Computed values

* clean 2×1-reconstructed Si(001) surface, band of the rock of SiH2 bonded to C and Ge (mixed with the rock of CH3 bonded to Si; one mode per cell) at the reacting site after the step SiH3CH3(g) → SiH2CH3* + H* (at neighbouring atoms of two dimers in one row (bare Ge and bare Ge)), slab model with a cell area of 2.4 nm²: PBEsol (remark: not checked against measurements; the product may have lower forms; rough, from few k-points) IR intensity per cell summed over both in-plane directions 5.8 km/mol